Computed values

When the (11-20) surface of BeZn4S3Te2 in R3m (3.9 Å film) is calculated with LDA, the electron affinity (EA) is 3.36 eV.
When TaMn$_{2}$Fe$_{2}$Cd in C2 is calculated with HSE06, the magnetic moment is 1.64 Bohr magnetons per atom.